Simulation summary

## PNTe in Cmce
r²SCAN+rVV10 results
net magnetic moment μ: 0.00 Bohr magnetons per atom

## CdCr2S3 in Cc
DFT-r2SCAN results
theoretical E_g: 0.00 eV

## NaCu2ScF8 in C2/m
r²SCAN+U results
bulk elastic modulus: 55 GPa

## ThC(100) surface in C2/m
DFT-r2SCAN results
workfunction: 2.91 eV

## VAs in Cmcm
DFT-r2SCAN results
density: 6.39 g/cm3
signed distance to the hull of all other phases (positive above): -101 meV/atom
cohesive energy E_c: 4.43 eV per atom
DOS at E_F: 0.29 per eV per atom
experiment: VAs (Pnma): density 6.28 g/cm³

## GdLuY2RuBr5 in P42/nnm
DFT-r2SCAN results
bulk elastic modulus: 24 GPa

## Mn2Ir3O8 in P4332
r²SCAN+U results
formation energy per atom: -1.20 eV per atom

## ZrNiP2 in P4/nmm
DFT-r2SCAN results
net magnetic moment μ: 0.00 Bohr magnetons per atom

## Zn4MoN4 in I-4
DFT-r2SCAN results
net magnetic moment μ: 0.00 Bohr magnetons per atom

## Ga2RuO6 in P21/c
DFT-r2SCAN results
theoretical smallest direct band-gap energy E_g,dir: 0.60 eV

## TaPtTe3 in P21/m
r²SCAN+rVV10 results
V/N: 27.1 Å³ per atom

## Cr in Im-3m
DFT-r2SCAN results
formation energy per atom: 0.00 eV per atom

## Ti2TaVN6 in P4mm
DFT-r2SCAN results
V/N: 10.8 Å³ per atom

## La2AlWN5 in P42/mbc
DFT-r2SCAN results
net magnetic moment μ: 0.00 Bohr magnetons per atom

## Ca2VMoN4 in P63/mmc, double counting: fixed, bands: r2scan, kelvin: 600
r²SCAN+DMFT at 600 K with a fixed double counting, paramagnetic results
charge gap of the paramagnetic DMFT solution: 0.0 eV
m*/m_DFT from DMFT: 1.50
DMFT electronic specific heat coefficient per formula unit: 13.8 mJ/(mol K²)
maximum single-axis long-lived local moment of the paramagnetic phase from DMFT: 0.49 μ_B
maximum root-mean-square z component of the instantaneous local moment in DMFT: 1.69 μ_B

## Na2BeO2 in I-42d
DFT-HSE06 results
theoretical smallest direct band-gap energy E_g,dir: 5.39 eV

## AgAuF2 in R-3m
r²SCAN+rVV10 results
theoretical E_g: 0.00 eV

## Cu5BO3Se in P1
r²SCAN+rVV10 results
formation energy per atom: -0.86 eV per atom

## AlOsO4 in P21/c
DFT-r2SCAN results
energy of the lowest non-altermagnetic order relative to the lowest altermagnetic order: -53.0 meV per magnetic atom

## Ga5C in I-4m2
DFT-r2SCAN results
formation energy per atom: 0.42 eV per atom

## ZrOs3B2 in P6/mmm
DFT-r2SCAN results
G: 138 GPa
elastic modulus (E): 359 GPa

## InAlSn in Pmma
DFT-r2SCAN results
density: 6.16 g/cm3
cohesive energy E_c: 3.02 eV per atom
DOS at E_F: 0.43 per eV per atom

## AuRuF7 in P21/c
PET-OMat, harmonic, on a structure that the potential relaxed and DFT didn't results
wavenumber of the lowest-lying q = 0 optical phonon computed with an ML potential (negative for an unstable mode): 13 1/cm
MLIP highest zone-center phonon frequency without the non-analytical correction: 678 1/cm
minimum phonon frequency over cell-doubling q-points with a machine-learned interatomic potential (negative values denote imaginary frequencies): 8 1/cm
phonon ω_max (MLIP): 678 1/cm

## MoMnC in Pna21
DFT-r2SCAN results
maximum local moment m_max: 2.79 μ_B
saturation magnetic polarisation J_s: 0.00 T
magnitude of the spin polarisation of the Fermi-level density of states: 0.00 %
E(lowest non-FM order) − E(FM): -14 meV per magnetic atom

## AgZn3ScSe5 in C2221
r²SCAN+rVV10 results
formation energy per atom: -0.92 eV per atom

## Cr5Po2Te6 in P-3m1
DFT-r2SCAN results
bulk elastic modulus: 43 GPa

## GeS2 in I-42d
DFT-HSE06 results
theoretical smallest direct band-gap energy E_g,dir: 3.78 eV
density: 1.56 g/cm3
signed distance to the hull of all other phases (positive above): 8 meV/atom
experiment: GeS2 (orthorhombic, Fdd2): density 3.01 g/cm³

## SrVF4 in Cmc21
r²SCAN+U results
maximum local moment m_max: 2.24 μ_B
saturation magnetic polarisation J_s: 0.00 T
E(lowest non-FM order) − E(FM): -9 meV per magnetic atom

## Mn2CrTe3(121) surface in Ibam
DFT-r2SCAN results
surface energy: 0.30 J/m2

## Y2Mn3Ge in R-3m
DFT-r2SCAN results
V/N: 19.7 Å³ per atom

## Sr2La2O5 in C2/m
DFT-r2SCAN results
formation energy per atom: -3.31 eV per atom

## InAl(BO3)2 in C2
DFT-r2SCAN results
V/N: 9.5 Å³ per atom